Calculated properties

α-quartz SiO2 [P3_221, No. 154], F_i–Mg_Si complex / HSE06 (remark: Mg_Si–F_i(+2) can rearrange into a lower defect; the host may rearrange around Mg_Si–F_i(+2); Mg_Si–F_i can rearrange into a lower defect) / defect magnetic moment μ in the q = +2 state 1 μB
beta-Si3N4 [P63/m], Hf on Si's site next to Si on N's site / HSE06 (remark: Hf_Si–Si_N(+4) may not be converged) / defect magnetic moment μ in the q = +4 state 1 μB